Calculated properties

r2SCAN run on trigonal InAlPSb (P3m1, #156) finished: elastic Debye temperature θ_D = 295.4 K
r2SCAN run on PbNbAsO6 (P312) finished: elastic Debye temperature θ_D = 371.9 K
SevenNet-l3i5 (machine-learned potential) run on monoclinic GeSn2N4 (P21/m, #11) finished: elastic Debye temperature θ_D = 361.4 K
PBEsol run on tetragonal HfAl (P4/mmm, #123) finished: elastic Debye temperature θ_D = 333.6 K